Simulation summary

Crystal & Symmetry & Method & Result \\
\hline
tetragonal LiTlZn$_{2}$Te$_{4}$ & I$\bar{4}$2m, tetragonal & an optimally tuned hybrid (PBE-based, with a spin-orbit correction) & computed excess of the least direct gap over the band gap, by the optimally tuned hybrid 0.04 eV \\
La3Ir9Ge4Si2 & P-62m & DFT (r2SCAN) & density 13.21 g/cm³; cohesive energy 6.41 eV/atom; states at Fermi level 0.28 per eV per atom \\
orthorhombic GdRh$_{2}$Si & Cmcm, orthorhombic & DFT (r2SCAN) & volume 18 Å³ per atom \\
KNiFeF6 & F-43m & r2SCAN+U & volume 14 Å³ per atom \\